Simulation summary

DFT-r2SCAN run on scheelite CaWO4, (101) slab, O termination above O, W and O finished: Δz of surface O (positive away from the slab center) = -0.10 Å
DFT-r2SCAN run on thulium osmium boride TmOsB4 in Pbam, (100) slab, B termination above B finished: Δz of surface B (positive away from the slab center) = -0.20 Å
r²SCAN+U run on α-FeSO4 in Cmcm, (110) surface, ending in O over S and 2 O finished: Δz of surface O (positive away from the slab center) = -0.05 Å
DFT-r2SCAN run on ScAsSe in Pnma, (001) slab, Sc termination above Se finished: Δz of surface Sc (positive away from the slab center) = -0.49 Å
r²SCAN+U run on calcium iron oxide CaFe5O7 in Cmcm, (130) slab, CaO (out of CaO3) termination above 2 O, 2 Fe, 2 O (out of CaO3), 2 Fe, 2 O, 2 Fe, 2 O, 2 Fe, CaO3, 2 Fe, 2 O, 2 O, 2 Fe, CaO3 and 2 Fe finished: Δz of surface Ca (positive away from the slab center) = -0.01 Å, Δz of surface O (positive away from the slab center) = 0.18 Å
DFT-r2SCAN run on intermetallic CaMgAg in Pnma, (100) slab, Ag termination above Mg finished: Δz of surface Ag (positive away from the slab center) = -0.17 Å
r²SCAN+rVV10 run on Ag2HgSnTe2Se2 in C2, (001) slab, half a plane of Hg termination above Te finished: Δz of surface Hg (positive away from the slab center) = -1.34 Å
DFT-r2SCAN run on TaNbO5 in P21/c, (30-2) surface, ending in half a plane of O over half a plane of O and NbO finished: Δz of surface O (positive away from the slab center) = 1.06 Å
DFT-r2SCAN run on Mn2RuSn in I-4m2, (112) surface, ending in Mn2RuSn over Mn2RuSn finished: Δz of surface Sn (positive away from the slab center) = 0.27 Å, Δz of surface Mn (positive away from the slab center) = 0.00 Å, Δz of surface Ru (positive away from the slab center) = -0.22 Å
r²SCAN+U run on Sr3MnSi2O8 in P-3m1, (11-20) slab, 2 O termination above Sr3MnSi2O4 finished: Δz of surface O (positive away from the slab center) = -0.08 Å
DFT-r2SCAN run on YIrSi in Pnma, (101) surface, ending in Y2Si over Ir finished: Δz of surface Si (positive away from the slab center) = -0.13 Å, Δz of surface Y (positive away from the slab center) = 0.01 Å
DFT-r2SCAN run on zirconium niobium carbide Zr5NbC5 in C2/m, (010) slab, Zr5NbC5 termination above Zr5NbC5 finished: Δz of surface Nb (positive away from the slab center) = -0.26 Å, Δz of surface C (positive away from the slab center) = -0.01 Å
DFT-r2SCAN run on HoOF in R-3m, (0001) surface, ending in F over Ho finished: Δz of surface F (positive away from the slab center) = 0.00 Å
r²SCAN+rVV10 run on Bi3SeS3 in P21/m, (100) slab, Bi termination above 2 S finished: Δz of surface Bi (positive away from the slab center) = 0.10 Å
DFT-r2SCAN run on LiYSiO4 in P21/c, (011) surface, ending in Li over O finished: Δz of surface Li (positive away from the slab center) = -0.41 Å
r²SCAN+rVV10 run on Bi2SeS2 in Immm, (010) slab, Bi2SeS2 termination above Bi2SeS2 finished: Δz of surface Bi (positive away from the slab center) = -0.17 Å, Δz of surface Se (positive away from the slab center) = -0.26 Å, Δz of surface S (positive away from the slab center) = -0.01 Å
DFT-r2SCAN run on intermetallic YMgCu4 in F-43m, (100) slab, half a plane of Mg termination above 2 Cu finished: Δz of surface Mg (positive away from the slab center) = -0.14 Å
DFT-r2SCAN run on SrB2S4 in R-3, (0001) slab, Sr termination above 3 S finished: Δz of surface Sr (positive away from the slab center) = -1.83 Å
r²SCAN+rVV10 run on barium cadmium sulfide BaCdS2 in Pnma, (001) slab, S termination above Cd finished: Δz of surface S (positive away from the slab center) = -0.10 Å
DFT-r2SCAN run on Ga2TiO5 in Cmcm, (001) surface, ending in Ga over O finished: Δz of surface Ga (positive away from the slab center) = -0.42 Å
DFT-r2SCAN run on vanadium iron germanide V2FeGe in Ama2, (100) slab, half a plane of V termination above VFeGe finished: Δz of surface V (positive away from the slab center) = -0.03 Å
DFT-r2SCAN run on intermetallic Zr3Co in Cmcm, (001) slab, Zr termination above ZrCo finished: Δz of surface Zr (positive away from the slab center) = -0.35 Å
r²SCAN+rVV10 run on rubidium molybdenum sulfide Rb2MoS4 in Pnma, (101) slab, 2 S termination above Rb finished: Δz of surface S (positive away from the slab center) = -0.05 Å
DFT-r2SCAN run on magnesium indium nitride Mg2InN in P63/mmc, (10-11) slab, half a plane of N termination above In finished: Δz of surface N (positive away from the slab center) = -1.89 Å
DFT-r2SCAN run on tin vanadium oxide SnV2O6 in P-31m, (10-12) slab, O termination above V, O and O finished: Δz of surface O (positive away from the slab center) = 0.12 Å
DFT-r2SCAN run on TiCuGe in Pnma, (001) surface, ending in Cu over Ge finished: Δz of surface Cu (positive away from the slab center) = -0.09 Å
DFT-r2SCAN run on Sr2Au4Ge3Si in P-4m2, (112) slab, AuGe termination above Sr2Au2GeSi finished: Δz of surface Ge (positive away from the slab center) = 0.15 Å, Δz of surface Au (positive away from the slab center) = -0.45 Å
r²SCAN+rVV10 run on barium oxide Ba3O in Cmme, (021) slab, Ba termination above Ba and Ba finished: Δz of surface Ba (positive away from the slab center) = 0.02 Å
DFT-r2SCAN run on MnIr4 in I4/m, (110) surface, ending in half a plane of Mn over Ir finished: Δz of surface Mn (positive away from the slab center) = -0.09 Å
DFT-r2SCAN run on zirconium indium nitride Zr2InN in P63/mmc, (10-11) slab, half a plane of N termination above In finished: Δz of surface N (positive away from the slab center) = -0.30 Å
r²SCAN+U+rVV10 run on dittmarite-type NH4CoPO4·H2O, (110) slab, H termination above half a plane of H, O and O finished: Δz of surface H (positive away from the slab center) = -0.27 Å
DFT-r2SCAN run on gamma-CuMoO4, (010) slab, O termination above O, Cu, MoO and O finished: Δz of surface O (positive away from the slab center) = -0.10 Å